r²SCAN+rVV10 with HSE06 band edges predicts that Mg₂PN₃ (100) (Cmc2₁) with a CdSe (110) (F4̄3m) overlayer has a valence offset (film less substrate) of 0.01 eV and a conduction offset (film less substrate) of -3.75 eV.
r²SCAN+rVV10 with HSE06 band edges predicts that Sb₂S₃ (100) (Pnma) with a SiGe (110) (F4̄3m) overlayer has a valence offset (film less substrate) of 0.83 eV and a conduction offset (film less substrate) of 0.06 eV.
r²SCAN+rVV10 with HSE06 band edges gives OsP₂ (001) (Pnnm) with an InGa₃N₄ (010) (Cm) [wurtzite (11-20)] overlayer a valence offset (film less substrate) of -1.28 eV and a conduction offset (film less substrate) of -0.47 eV.
r²SCAN+rVV10 with HSE06 band edges gives Hg₂GeSe₄ (001) (I4̄) with a Sb₂S₃ (100) (Pnma) overlayer a valence offset (film less substrate) of -0.30 eV and a conduction offset (film less substrate) of 0.37 eV.
r²SCAN+rVV10 with HSE06 band edges gives MgF₂ (101) (P4₂/mnm) with a PbO (100) (Pbcm) overlayer a valence offset (film less substrate) of 4.73 eV and a conduction offset (film less substrate) of -2.00 eV.
r²SCAN+rVV10 with HSE06 band edges gives LiF (100) (Fm3̄m) with a MoS₂ (0001) (R3m) overlayer a valence offset (film less substrate) of 3.62 eV and a conduction offset (film less substrate) of -6.82 eV.
r²SCAN+rVV10 with HSE06 band edges predicts that I41/amd YPO4(100) on Fm-3m CaF2(111) has a valence offset (film less substrate) of 1.26 eV and a conduction offset (film less substrate) of -0.36 eV.
r²SCAN+rVV10 with HSE06 band edges predicts that BaSnO₃ (100) (Pm3̄m) with a Ca₃PN (100) (Pm3̄m) overlayer has a valence offset (film less substrate) of 3.22 eV and a conduction offset (film less substrate) of 2.25 eV.
r²SCAN+rVV10 with HSE06 band edges gives WSe₂ (0001) (P6₃/mmc) with a KH (100) (Fm3̄m) overlayer a valence offset (film less substrate) of 0.17 eV and a conduction offset (film less substrate) of 3.26 eV.
r²SCAN+rVV10 with dielectric-dependent hybrid r²SCAN band edges predicts that P-4m2 AlGaAs2(112) [zincblende (110)] on P-4m2 AlInAs2(100) [zincblende (110)], fit 4 (remark: not checked against measurements) has a valence offset (film less substrate) of -0.15 eV and a conduction offset (film less substrate) of 0.11 eV.
r²SCAN+rVV10 with HSE06 band edges gives C2/c Bi2Se3O10(110) on C2/c CaAl4O7(11-1) a valence offset (film less substrate) of -0.94 eV.
r²SCAN+rVV10 with HSE06 band edges gives Si₃N₄ (101̄0) (P6₃/m) with a RuGa₂ (111) (Fddd) overlayer a valence offset (film less substrate) of 2.43 eV and a conduction offset (film less substrate) of -2.77 eV.
r²SCAN+rVV10 with HSE06 band edges predicts that SnO₂ (101) (P4₂/mnm) with a BaZnF₄ (110) (Cmc2₁) overlayer has a valence offset (film less substrate) of -1.15 eV and a conduction offset (film less substrate) of 3.17 eV.
r²SCAN+rVV10 with HSE06 band edges gives InSe (0001) (P6̄m2) with a BaAl₂O₄ (0001) (P6₃22) overlayer a valence offset (film less substrate) of -1.18 eV and a conduction offset (film less substrate) of 3.36 eV.
r²SCAN+rVV10 with HSE06 band edges gives SrGd₂O₄ (100) (Pnma) with an YInO₃ (112̄0) (P6₃cm) overlayer (remark: 4f levels left out) a valence offset (film less substrate) of -0.88 eV and a conduction offset (film less substrate) of -2.40 eV.
r²SCAN+rVV10 with HSE06 band edges gives Lu₂O₃ (100) (Ia3̄) with an AlInN₂ (010) (Pmc2₁) [wurtzite (10-10)] overlayer a valence offset (film less substrate) of 1.04 eV and a conduction offset (film less substrate) of -2.17 eV.